DFT results

r2SCAN+rVV10 predicts that wurtzite-type GaN with strontium substituted on 12.5% and titanium on 12.5% of the cation sites (stress-free, one quasi-random Ga36Sr6Ti6N48 cell, uniform polarization reversal through the layered hexagonal structure) (remark: this method missed its lab check; real films switch at far lower fields) has an intrinsic coercive field for forward switching, from the steepest slope of the energy path of 36.0 MV/cm and an intrinsic coercive field from max. dE/dP along the path, backward switching of 32.7 MV/cm.
r2SCAN+rVV10 gives polar Pca2₁ HfO2 with cation-site Sc and anion-site F fractions of 3.12% and 1.56% respectively (stress-free, one quasi-random Hf31ScO63F cell, uniform polarization reversal through the tetragonal structure) (remark: this method missed its lab check; real films switch at far lower fields) an intrinsic coercive field for forward switching, from the steepest slope of the energy path of 19.9 MV/cm and an intrinsic coercive field from max. dE/dP along the path, backward switching of 19.0 MV/cm.
r²SCAN predicts that w-AlN:Dy with Dy at 4.17% of cation sites (stress-free, one quasi-random Al46Dy2N48 cell, uniform polarization reversal through the layered hexagonal structure) (remark: the same calculation in r2SCAN+rVV10 missed its lab check; real films switch at far lower fields) has an intrinsic coercive field for forward switching, from the steepest slope of the energy path of 31.5 MV/cm and an intrinsic coercive field from max. dE/dP along the path, backward switching of 31.4 MV/cm.
r²SCAN gives polar orthorhombic (Pca21) ZrO2 (stress-free, uniform polarization reversal with the polar and spacer layers swapping roles) (remark: the same calculation in r2SCAN+rVV10 missed its lab check; another path to the same state is lower; real films switch at far lower fields) an intrinsic coercive field for forward switching, from the steepest slope of the energy path of 13.7 MV/cm and an intrinsic coercive field from max. dE/dP along the path, backward switching of 13.8 MV/cm.
LDA gives w-AlN:Sc with Sc at 33.3% of cation sites ((0001) film at -3% biaxial strain, one quasi-random Al32Sc16N48 cell, uniform polarization reversal through the layered hexagonal structure) (remark: the same calculation in r2SCAN+rVV10 missed its lab check; real films switch at far lower fields) an intrinsic coercive field for forward switching, from the steepest slope of the energy path of 33.8 MV/cm and an intrinsic coercive field from max. dE/dP along the path, backward switching of 33.9 MV/cm.
GGA-PBEsol gives polar o-phase ZrO2 with Ce on 6.25% of cation sites, the dopants occupying neighbouring cation planes one after another, perpendicular to the Pca2_1 c axis (stress-free, Zr30Ce2O64 cell, uniform polarization reversal with oxygen crossing the cation planes, through Pbcm) (remark: the same calculation in r2SCAN+rVV10 missed its lab check; real films switch at far lower fields) an intrinsic coercive field for forward switching, from the steepest slope of the energy path of 13.7 MV/cm and an intrinsic coercive field from max. dE/dP along the path, backward switching of 13.7 MV/cm.
r²SCAN predicts that Hf0.5Zr0.5O2 (polar orthorhombic, Pca2_1) co-doped with Ga on 6.25% and Sc on 6.25% of cation sites, with charge-compensating vacancies on 3.12% of the O sublattice (stress-free, one quasi-random Hf14Zr14Ga2Sc2O62 cell, uniform polarization reversal with the polar and spacer layers swapping roles) (remark: the same calculation in r2SCAN+rVV10 missed its lab check; a more distorted form of the stress-free polar phase is lower; real films switch at far lower fields) has an intrinsic coercive field for forward switching, from the steepest slope of the energy path of 12.9 MV/cm and an intrinsic coercive field from max. dE/dP along the path, backward switching of 5.5 MV/cm.
LDA gives wurtzite Ga0.75Sc0.25N with La on 16.7% of the cation sites (stress-free, one quasi-random Ga28Sc12La8N48 cell, uniform polarization reversal through the layered hexagonal structure) (remark: the same calculation in r2SCAN+rVV10 missed its lab check; real films switch at far lower fields) an intrinsic coercive field for forward switching, from the steepest slope of the energy path of 18.4 MV/cm and an intrinsic coercive field from max. dE/dP along the path, backward switching of 21.0 MV/cm.
GGA-PBEsol predicts that O-deficient orthorhombic Pca2_1 HfO2 with uncompensated vacancies on 3.12% of the O sites ((001) film at 0% biaxial strain, Hf32O62 cell, uniform polarization reversal with oxygen crossing the cation planes, through Pbcm) (remark: the same calculation in r2SCAN+rVV10 missed its lab check; real films switch at far lower fields) has an intrinsic coercive field for forward switching, from the steepest slope of the energy path of 16.4 MV/cm and an intrinsic coercive field from max. dE/dP along the path, backward switching of 16.5 MV/cm.
LDA predicts that w-GaN:Er with Er at 4.17% of cation sites (stress-free, one quasi-random Ga46Er2N48 cell, uniform polarization reversal through the layered hexagonal structure) (remark: the same calculation in r2SCAN+rVV10 missed its lab check; real films switch at far lower fields) has an intrinsic coercive field for forward switching, from the steepest slope of the energy path of 39.0 MV/cm and an intrinsic coercive field from max. dE/dP along the path, backward switching of 39.1 MV/cm.
GGA-PBEsol gives In-doped wurtzite ZnO with In on 4.17% of cation sites and charge-compensating vacancies on 2.08% of cation sites (stress-free, one quasi-random Zn45In2O48 cell, uniform polarization reversal through the layered hexagonal structure) (remark: the same calculation in r2SCAN+rVV10 missed its lab check; real films switch at far lower fields) an intrinsic coercive field for forward switching, from the steepest slope of the energy path of 15.2 MV/cm and an intrinsic coercive field from max. dE/dP along the path, backward switching of 16.0 MV/cm.
GGA-PBEsol gives ZrO2 (polar orthorhombic, Pca2_1) co-doped with Al on 6.25% and Ce on 3.12% of cation sites, with charge-compensating vacancies on 1.56% of the O sublattice (stress-free, one quasi-random Zr29Al2CeO63 cell, uniform polarization reversal with oxygen crossing the cation planes, through Pbcm) (remark: the same calculation in r2SCAN+rVV10 missed its lab check; real films switch at far lower fields) an intrinsic coercive field for forward switching, from the steepest slope of the energy path of 13.9 MV/cm and an intrinsic coercive field from max. dE/dP along the path, backward switching of 13.5 MV/cm.
GGA-PBEsol predicts that Hf0.5Zr0.5O2 (polar orthorhombic, Pca2_1) co-doped with La on 12.5% and Ti on 6.25% of cation sites, with charge-compensating vacancies on 3.12% of the O sublattice (stress-free, one quasi-random Hf13Zr13La4Ti2O62 cell, uniform polarization reversal with oxygen crossing the cation planes, through Pbcm) (remark: the same calculation in r2SCAN+rVV10 missed its lab check; includes an atom's hop to another site; real films switch at far lower fields) has an intrinsic coercive field for forward switching, from the steepest slope of the energy path of 21.0 MV/cm and an intrinsic coercive field from max. dE/dP along the path, backward switching of 37.8 MV/cm.
r²SCAN gives vacancy-compensated Mg-doped Pca2₁ HfO2, Mg on 3.12% of cation sites and vacancies on 1.56% of O sites ((001) film at 0% biaxial strain, one quasi-random Hf31MgO63 cell, uniform polarization reversal with oxygen crossing the cation planes, through Pbcm) (remark: the same calculation in r2SCAN+rVV10 missed its lab check; real films switch at far lower fields) an intrinsic coercive field for forward switching, from the steepest slope of the energy path of 18.2 MV/cm and an intrinsic coercive field from max. dE/dP along the path, backward switching of 18.2 MV/cm.
r²SCAN predicts that the noncentrosymmetric orthorhombic Pca2₁ polymorph of HfO2 ((011) film at 0% biaxial strain, uniform polarization reversal with oxygen crossing the cation planes, through Pbcm) (remark: the same calculation in r2SCAN+rVV10 missed its lab check; real films switch at far lower fields) has an intrinsic coercive field for forward switching, from the steepest slope of the energy path of 18.5 MV/cm and an intrinsic coercive field from max. dE/dP along the path, backward switching of 18.5 MV/cm.
LDA gives Hf0.5Zr0.5O2 (polar orthorhombic, Pca2_1) co-doped with Al on 6.25% and Si on 3.12% of cation sites, with charge-compensating vacancies on 1.56% of the O sublattice (stress-free, one quasi-random Zr15Hf14Al2SiO63 cell, uniform polarization reversal with the polar and spacer layers swapping roles) (remark: the same calculation in r2SCAN+rVV10 missed its lab check; the polar phase is strongly distorted; real films switch at far lower fields) an intrinsic coercive field for forward switching, from the steepest slope of the energy path of 6.5 MV/cm and an intrinsic coercive field from max. dE/dP along the path, backward switching of 3.2 MV/cm.
LDA gives vacancy-compensated Ca-doped Pca2₁ Hf0.5Zr0.5O2, Ca on 3.12% of cation sites and vacancies on 1.56% of O sites ((001) film at +1% biaxial strain, one quasi-random Zr16Hf15CaO63 cell, uniform polarization reversal with oxygen crossing the cation planes, through Pbcm) (remark: the same calculation in r2SCAN+rVV10 missed its lab check; real films switch at far lower fields) an intrinsic coercive field for forward switching, from the steepest slope of the energy path of 17.1 MV/cm and an intrinsic coercive field from max. dE/dP along the path, backward switching of 17.1 MV/cm.
r2SCAN+rVV10 gives ZrO2:(Y,Ta) in the polar Pca2₁ phase, on 3.12% and 3.12% of cation sites respectively (stress-free, one quasi-random Zr30YTaO64 cell, uniform polarization reversal with the polar and spacer layers swapping roles) (remark: this method missed its lab check; another path to the same state is lower; real films switch at far lower fields) an intrinsic coercive field for forward switching, from the steepest slope of the energy path of 15.3 MV/cm and an intrinsic coercive field from max. dE/dP along the path, backward switching of 15.1 MV/cm.
GGA-PBEsol predicts that polar orthorhombic (Pca21) Hf0.5Zr0.5O2 with Al on 6.25% of the cation sites, compensating vacancies on 1.56% of the O sites and uncompensated vacancies on 1.56% of the O sites (stress-free, one quasi-random Hf15Zr15Al2O62 cell, uniform polarization reversal through the tetragonal structure) (remark: the same calculation in r2SCAN+rVV10 missed its lab check; the tetragonal structure is distorted; real films switch at far lower fields) has an intrinsic coercive field for forward switching, from the steepest slope of the energy path of 11.1 MV/cm and an intrinsic coercive field from max. dE/dP along the path, backward switching of 5.4 MV/cm.
LDA predicts that wurtzite Al0.67Sc0.33N with Ga on 8.33% of the cation sites (stress-free, one quasi-random Al28Sc16Ga4N48 cell, uniform polarization reversal through the layered hexagonal structure) (remark: the same calculation in r2SCAN+rVV10 missed its lab check; real films switch at far lower fields) has an intrinsic coercive field for forward switching, from the steepest slope of the energy path of 9.5 MV/cm and an intrinsic coercive field from max. dE/dP along the path, backward switching of 9.7 MV/cm.
LDA predicts that w-GaN:Lu with Lu at 16.7% of cation sites (stress-free, one quasi-random Ga40Lu8N48 cell, uniform polarization reversal through the layered hexagonal structure) (remark: the same calculation in r2SCAN+rVV10 missed its lab check; real films switch at far lower fields) has an intrinsic coercive field for forward switching, from the steepest slope of the energy path of 30.5 MV/cm and an intrinsic coercive field from max. dE/dP along the path, backward switching of 30.5 MV/cm.
GGA-PBEsol predicts that B-doped wurtzite AlN (8.33% of cations replaced), dopants in full columns along [0001] (stress-free, Al44B4N48 cell, uniform polarization reversal through the layered hexagonal structure) (remark: the same calculation in r2SCAN+rVV10 missed its lab check; real films switch at far lower fields) has an intrinsic coercive field for forward switching, from the steepest slope of the energy path of 33.1 MV/cm and an intrinsic coercive field from max. dE/dP along the path, backward switching of 33.1 MV/cm.
r2SCAN+rVV10 predicts that vacancy-compensated Zn-doped Pca2₁ Hf0.5Zr0.5O2, Zn on 3.12% of cation sites and vacancies on 1.56% of O sites (stress-free, one quasi-random Zr16Hf15ZnO63 cell, uniform polarization reversal with oxygen crossing the cation planes, through Pbcm) (remark: this method missed its lab check; real films switch at far lower fields) has an intrinsic coercive field for forward switching, from the steepest slope of the energy path of 15.3 MV/cm and an intrinsic coercive field from max. dE/dP along the path, backward switching of 15.3 MV/cm.
r2SCAN+rVV10 predicts that wurtzite GaN with Y on 33.3% of the cation sites ((0001) film at -1% biaxial strain, one quasi-random Ga32Y16N48 cell, uniform polarization reversal through the layered hexagonal structure) (remark: this method missed its lab check; real films switch at far lower fields) has an intrinsic coercive field for forward switching, from the steepest slope of the energy path of 30.6 MV/cm and an intrinsic coercive field from max. dE/dP along the path, backward switching of 31.2 MV/cm.
r²SCAN predicts that vacancy-compensated Ca-doped Pca2₁ ZrO2, Ca on 3.12% of cation sites and vacancies on 1.56% of O sites ((001) film at +1% biaxial strain, one quasi-random Zr31CaO63 cell, uniform polarization reversal with oxygen crossing the cation planes, through Pbcm) (remark: the same calculation in r2SCAN+rVV10 missed its lab check; real films switch at far lower fields) has an intrinsic coercive field for forward switching, from the steepest slope of the energy path of 15.5 MV/cm and an intrinsic coercive field from max. dE/dP along the path, backward switching of 15.5 MV/cm.
r2SCAN+rVV10 gives polar Pca2₁ ZrO2 with cation-site Al and anion-site F fractions of 6.25% and 3.12% respectively (stress-free, one quasi-random Zr30Al2O62F2 cell, uniform polarization reversal with oxygen crossing the cation planes, through Pbcm) (remark: this method missed its lab check; real films switch at far lower fields) an intrinsic coercive field for forward switching, from the steepest slope of the energy path of 13.2 MV/cm and an intrinsic coercive field from max. dE/dP along the path, backward switching of 11.2 MV/cm.
r²SCAN gives polar orthorhombic ZrO2 with Ti substituting for 12.5% of the cations (stress-free, one quasi-random Zr28Ti4O64 cell, uniform polarization reversal with the polar and spacer layers swapping roles) (remark: the same calculation in r2SCAN+rVV10 missed its lab check; another path to the same state is lower; real films switch at far lower fields) an intrinsic coercive field for forward switching, from the steepest slope of the energy path of 6.2 MV/cm and an intrinsic coercive field from max. dE/dP along the path, backward switching of 7.9 MV/cm.
r2SCAN+rVV10 predicts that HfO2:Ce in the polar orthorhombic phase at 12.5% cation substitution, the dopants filling adjacent (010) cation planes in turn (stress-free, Hf28Ce4O64 cell, uniform polarization reversal with the polar and spacer layers swapping roles) (remark: this method missed its lab check; another path to the same state is lower; real films switch at far lower fields) has an intrinsic coercive field for forward switching, from the steepest slope of the energy path of 14.0 MV/cm and an intrinsic coercive field from max. dE/dP along the path, backward switching of 14.0 MV/cm.
r²SCAN gives vacancy-compensated Sr-doped Pca2₁ ZrO2, Sr on 3.12% of cation sites and vacancies on 1.56% of O sites ((001) film at 0% biaxial strain, one quasi-random Zr31SrO63 cell, uniform polarization reversal with oxygen crossing the cation planes, through Pbcm) (remark: the same calculation in r2SCAN+rVV10 missed its lab check; real films switch at far lower fields) an intrinsic coercive field for forward switching, from the steepest slope of the energy path of 15.4 MV/cm and an intrinsic coercive field from max. dE/dP along the path, backward switching of 15.4 MV/cm.
r²SCAN predicts that polar orthorhombic (Pca21) ZrO2 with Nb on 12.5% of the cation sites and N on 6.25% of the anion sites (stress-free, one quasi-random Zr28Nb4O60N4 cell, uniform polarization reversal with the polar and spacer layers swapping roles) (remark: the same calculation in r2SCAN+rVV10 missed its lab check; real films switch at far lower fields) has an intrinsic coercive field for forward switching, from the steepest slope of the energy path of 9.6 MV/cm and an intrinsic coercive field from max. dE/dP along the path, backward switching of 6.9 MV/cm.
r2SCAN+rVV10 predicts that ZrO2:(Gd,Nb) in the polar Pca2₁ phase, on 6.25% and 6.25% of cation sites respectively (stress-free, one quasi-random Zr28Gd2Nb2O64 cell, uniform polarization reversal with oxygen crossing the cation planes, through Pbcm) (remark: this method missed its lab check; real films switch at far lower fields) has an intrinsic coercive field for forward switching, from the steepest slope of the energy path of 13.3 MV/cm and an intrinsic coercive field from max. dE/dP along the path, backward switching of 13.2 MV/cm.
r²SCAN predicts that vacancy-compensated Sc-doped Pca2₁ ZrO2, Sc on 6.25% of cation sites and vacancies on 1.56% of O sites ((111) film at -2% biaxial strain, one quasi-random Zr30Sc2O63 cell, uniform polarization reversal with the polar and spacer layers swapping roles) (remark: the same calculation in r2SCAN+rVV10 missed its lab check; real films switch at far lower fields) has an intrinsic coercive field for forward switching, from the steepest slope of the energy path of 8.0 MV/cm and an intrinsic coercive field from max. dE/dP along the path, backward switching of 5.7 MV/cm.